{"compound": "AgPd2Sr2", "space_group": "#71", "method": "TPSS", "remark": "doubtful: it includes the strain energy of another functional's geometry", "E_f [eV per atom]": -0.45}